When Sn5C3Si2 in Cm, No. 8 is calculated with optB86b-vdW (remark: doubtful: it includes the strain energy of another functional's geometry), the formation energy is 0.6 eV/atom.